Calculated properties

According to LDA, B₂CV₆ (R-3) (remark: doubtful: it includes the strain energy of another functional's geometry) has an energy of mixing from CV2 and BV2 in the P-3m1 structure of 4.251 meV/atom.